At the PBEsol+DMFT level, MoHfS2Te2 in P-6m2 shows a largest lasting moment of a d shell in the paramagnet of 0.139 μB, a largest instantaneous moment of a d shell of 1.789 μB and a mass enhancement of the quasiparticles of 1.056.

According to r2SCAN meta-GGA, BaCa3O4 in Pm-3m (on the lattice of SrCa3O4) has a shear modulus (Hill average) of 69.82 GPa, a Young's modulus (Hill average) of 179.9 GPa, an elastic constant C12 of 73.99 GPa, an elastic constant C44 of 54.23 GPa and a transverse speed of sound in a polycrystal of 3.939 km/s.